crystal, symmetry, method, mean La-site bond distance (CN = 8) [Å]
La2TaNbO8, C2, DFT-r2SCAN, 2.506
LaNbO4, P2/c, DFT-PBEsol, 2.485